r2SCAN run on Ti occupying Ni sites at the coincidence-lattice interface of NiAl(110) against Si-terminated SiC(111) of the 3C polytype, solute coverage 1 atom per 1.16 nm², 10:14 coincidence cell, 10.9° rotation, SiC strained 1.4% and -0.6% (remark: not checked against measurements; an idealized interface, with no sites tried inside the SiC) finished: free-surface segregation energy from a substitutional site in bulk NiAl (negative if bound), solute on the NiAl fracture surface = -0.99 eV